When W2Ti2C3 (C2/m, monoclinic) is calculated with r2SCAN, the real permittivity ε′ at 633 nm is 4.8 and the imaginary part of the relative permittivity at 633 nm is 22. We ran r2SCAN on RhRuP (F-43m, cubic) and found that its real permittivity ε′ at 633 nm is -3.6 and its imaginary part of the relative permittivity at 633 nm is 11. When ScCu2In (P63/mmc) is calculated with r2SCAN, the real permittivity ε′ at 633 nm is 4.3 and the imaginary part of the relative permittivity at 633 nm is 15. We ran r2SCAN on ordered Mg1.5Zn4.5Pd (Immm, orthorhombic) and found that its real permittivity ε′ at 633 nm is -19 and its imaginary part of the relative permittivity at 633 nm is 20. We ran r2SCAN on ZrIrP (P21/m) and found that its real permittivity ε′ at 633 nm is 15 and its imaginary part of the relative permittivity at 633 nm is 24. We ran r2SCAN on InPtDy (P-62m, hexagonal) and found that its real permittivity ε′ at 633 nm is 4.4 and its imaginary part of the relative permittivity at 633 nm is 18. When Sn10PtPd4 (R-3m, rhombohedral) is calculated with r2SCAN, the real permittivity ε′ at 633 nm is -4.3 and the imaginary part of the relative permittivity at 633 nm is 32. When Fe7Cr (Fm-3m, cubic) is calculated with r2SCAN, the real permittivity ε′ at 633 nm is -4.2 and the imaginary part of the relative permittivity at 633 nm is 22. We ran r2SCAN on Al5ZnCo4 (P4/mmm, tetragonal) and found that its real permittivity ε′ at 633 nm is 1.2 and its imaginary part of the relative permittivity at 633 nm is 19. We ran r2SCAN on Al2Ag3Ca2 (C2/m, monoclinic) and found that its real permittivity ε′ at 633 nm is -8.5 and its imaginary part of the relative permittivity at 633 nm is 11. When GaInScY (P4mm, tetragonal) is calculated with r2SCAN, the real permittivity ε′ at 633 nm is -0.59 and the imaginary part of the relative permittivity at 633 nm is 25. We ran r2SCAN on Al2Pd8Ge (Immm, orthorhombic) and found that its real permittivity ε′ at 633 nm is -7.7 and its imaginary part of the relative permittivity at 633 nm is 20. We ran r2SCAN on Co2RhGa3 (P4/mmm) and found that its real permittivity ε′ at 633 nm is 1.5 and its imaginary part of the relative permittivity at 633 nm is 19. When Al3La3Ge2 (Cmcm, orthorhombic) is calculated with r2SCAN, the real permittivity ε′ at 633 nm is 2.2 and the imaginary part of the relative permittivity at 633 nm is 17. When Sc6ZnBi2 (P-62m) is calculated with r2SCAN, the real permittivity ε′ at 633 nm is 2.5 and the imaginary part of the relative permittivity at 633 nm is 14. When Cu2ScGe2 (P4/nmm, tetragonal) is calculated with r2SCAN, the real permittivity ε′ at 633 nm is -5.2 and the imaginary part of the relative permittivity at 633 nm is 29. We ran r2SCAN on Sr2Ga3Si (Fmmm) and found that its real permittivity ε′ at 633 nm is 13 and its imaginary part of the relative permittivity at 633 nm is 18. We ran r2SCAN on PtRu3 (P-6m2, hexagonal) and found that its real permittivity ε′ at 633 nm is -12 and its imaginary part of the relative permittivity at 633 nm is 46. When AlFe (P4/mmm, tetragonal) is calculated with r2SCAN, the real permittivity ε′ at 633 nm is 2.7 and the imaginary part of the relative permittivity at 633 nm is 14. When Pd7Ge2Te (I4/mmm, tetragonal) is calculated with r2SCAN, the real permittivity ε′ at 633 nm is -3.5 and the imaginary part of the relative permittivity at 633 nm is 19. We ran r2SCAN on SnCuPr (P6_3/mmc, hexagonal) and found that its real permittivity ε′ at 633 nm is -0.52 and its imaginary part of the relative permittivity at 633 nm is 11. We ran r2SCAN on RuWTa14 (Cmmm, orthorhombic) and found that its real permittivity ε′ at 633 nm is -2.8 and its imaginary part of the relative permittivity at 633 nm is 17. We ran r2SCAN on PtY4Ge8 (Pmm2, orthorhombic) and found that its real permittivity ε′ at 633 nm is 2.4 and its imaginary part of the relative permittivity at 633 nm is 19. When LaAg3Zn (I4mm) is calculated with r2SCAN, the real permittivity ε′ at 633 nm is -12 and the imaginary part of the relative permittivity at 633 nm is 11. We ran r2SCAN on Rh3MgLa2Ge4 (P-4m2, tetragonal) and found that its real permittivity ε′ at 633 nm is -3.4 and its imaginary part of the relative permittivity at 633 nm is 11. When Zn6Ca5Ba (Cmmm, orthorhombic) is calculated with r2SCAN, the real permittivity ε′ at 633 nm is -5.1 and the imaginary part of the relative permittivity at 633 nm is 11. We ran r2SCAN on Ga2Cu9La3 (Immm, orthorhombic) and found that its real permittivity ε′ at 633 nm is -8.9 and its imaginary part of the relative permittivity at 633 nm is 17. When pyrochlore ruthenate Ru2Eu2O7 is calculated with r2SCAN, the real permittivity ε′ at 633 nm is 6.1 and the imaginary part of the relative permittivity at 633 nm is 4.8. When RuNiGe2 (Pmc2_1, orthorhombic) is calculated with r2SCAN, the real permittivity ε′ at 633 nm is 8.1 and the imaginary part of the relative permittivity at 633 nm is 18. When HfTe2 (P6_3mc, hexagonal) is calculated with r2SCAN+rVV10, the real permittivity ε′ at 633 nm is -3.0 and the imaginary part of the relative permittivity at 633 nm is 12. When AlNi6Zr (P4/mmm, tetragonal) is calculated with r2SCAN, the real permittivity ε′ at 633 nm is -7.6 and the imaginary part of the relative permittivity at 633 nm is 36. We ran r2SCAN on IrRu4La2B4 (Fmmm, orthorhombic) and found that its real permittivity ε′ at 633 nm is 5.1 and its imaginary part of the relative permittivity at 633 nm is 14.